Q: What does PET-OMat-S (machine-learned potential) give for Y₃Al₂InN₆ (P31m)?
A: The compression modulus is 122 GPa.

Task: estimate the LDA result for SnSiO4 (F-43m).
Answer: compression modulus 111 GPa